Simulation summary

Calculations on the gas-phase dissociative ionization e⁻ + SiMe2(OH)2 → SiMe2(OH)⁺ + OH + 2 e⁻ with CCSD(T)//ωB97X-D3(BJ) (remark: not checked against measurements) yield a thermochemical threshold energy at 0 K of 11.98 eV.
With r²SCAN+rVV10, we obtain for a C atom (bonded to O and 2 C) of intact adsorbed hexafluoroacetylacetone (enol) on bare TiN (100) substrate (coverage 0.86 per nm²) (remark: at best metastable, as a reacted form is lower) a bond length C-O of 1.34 Å, a shortest bond length C-C of 1.37 Å, a longest bond length C-C of 1.52 Å and a height above the adsorbate-free surface's top heavy atom of 2.4 Å.
With RPBE ΔSCF on r²SCAN+rVV10 geometries, we obtain for a Cl atom (bonded to B) of intact adsorbed BCl3 on pristine (010) facet of Pnma NiSi (smallest lattice constant b) (coverage 0.89 per nm²) (remark: its lab check passed, but had no case like this; the thin slab distorts; the surface is metastable, as it has a lower form; at best metastable, as a reacted form is lower) a core-level Cl 2p3/2 binding energy (from the Fermi level, calibrated to one measured line) of 199.29 eV.
With LAK on r²SCAN geometries, we obtain for an In atom (neighbours O at 2.02, 2.13, 2.16, 2.18 and 2.20 Å; H at 2.09 Å; nearest metal Zn at 2.88 Å; 2.09 Å from the defect) at an O vacancy holding two H (charge +1; as two H on metals; the missing O was bonded to 1 In, 1 Ga and 1 Zn; nearest metals Zn at 1.7 Å, Ga at 2.0 Å, In at 2.3 Å, Ga at 2.8 Å and Zn at 3.6 Å) in amorphous oxide with a metal composition of In:Ga:Zn = 2:1:1 (remark: a learned potential made the glass; the structure isn't a minimum in HSE06; this form is never the stable one in HSE06) a net s spin on the atom (in its PAW sphere) of -0.002 electrons, a net p spin on the atom (in its PAW sphere) of 0.001 electrons and a net d spin on the atom (in its PAW sphere) of 0.007 electrons.
Calculations on the reaction Cl* + H* → HCl(g) (recombinative desorption) at an adatom and the nearest rest atom (Ge-Cl and Ge-H) on otherwise clean Ge(111)-2×2 with adatoms (1.66 nm² cell) with transition-state theory on r²SCAN+rVV10 (remark: this method missed its lab check on barriers; the products lie above the transition state) yield a log10 of the rate constant of crossing the barrier in s⁻¹ (300 °C) of 2.8, a log10 of the rate constant of crossing the barrier in s⁻¹ (400 °C) of 4.3 and a log10 of the rate constant of crossing the barrier in s⁻¹ (500 °C) of 5.5.
With transition-state theory on rev-vdW-DF2//r²SCAN+rVV10, we obtain for the reaction SiH3CH3(g) → SiH2CH3* + H* (dissociative adsorption) at the two atoms of one dimer (bare Si and bare Si) on adsorbate-free Si0.25Ge0.75(001)-(2×1) with its in-plane lattice constrained to that of Si (−3.0%) (2.36 nm² cell) (remark: r2SCAN+rVV10 missed its lab check on barriers; one random arrangement of the alloy) a log10 of the rate of crossing the barrier in s⁻¹ (from the gas at 1 Torr, per free site, 300 °C) of 1.5, a log10 of the rate of crossing the barrier in s⁻¹ (from the gas at 1 Torr, per free site, 400 °C) of 1.6, a log10 of the rate of crossing the barrier in s⁻¹ (from the gas at 1 Torr, per free site, 500 °C) of 1.6, a log10 of the rate constant of crossing the barrier in s⁻¹ (from the adsorbed state, 300 °C) of 8.8, a log10 of the rate constant of crossing the barrier in s⁻¹ (from the adsorbed state, 400 °C) of 9.3 and a log10 of the rate constant of crossing the barrier in s⁻¹ (from the adsorbed state, 500 °C) of 9.7.
With r²SCAN+rVV10, we obtain for the reaction PH3(g) + H* → PH2* + H2(g) (exchange with a surface group; the two bonds swap partners) at a surface Si atom on hydrogen-terminated Si(001)-2×1 surface, in-plane strain −3.0% (positive = tensile) (2.22 nm² cell) (remark: not checked against measurements) an adsorption energy before reaction (negative if bound) of -0.16 eV, a reaction energy (from the separated reactants to the separated products) of -0.28 eV, a reaction energy (from the separated reactants to the adsorbed products, before desorption) of -0.28 eV and a desorption energy of the gaseous product of 0.01 eV.
With r²SCAN+rVV10 on rev-vdW-DF2 geometries, we obtain for an ordered monolayer of the carboxylic acid C12H24O3 (R-COOH → RCOO* + ½ H2, R = 11-hydroxyundecyl) on bare W(110) (remark: this kind of calculation missed its lab check; at one density or more, a carboxylate has bent over, and binds through its carbon too) a packing density with the lowest energy per molecule (out of 3.54, 4.04 and 4.72) of 3.54 molecules/nm².